| formula | symmetry | theory | computed DD-RSH-CAM direct–fundamental gap difference E<sub>g</sub>,dir − E<sub>g</sub> [eV] |
|---|---|---|---|
| trigonal CaMg<sub>2</sub>Se<sub>3</sub> | #164 | DD-RSH-CAM with spin-orbit coupling | 0.31 |
| Ba2MoO5 | P212121 | DD-RSH-CAM with spin-orbit coupling | 0.09 |
| orthorhombic CuBSeS | #24 | DD-RSH-CAM with spin-orbit coupling | 0.01 |
| tetragonal scheelite BiVO4 | I41/a | DD-RSH-CAM with spin-orbit coupling | 0.09 |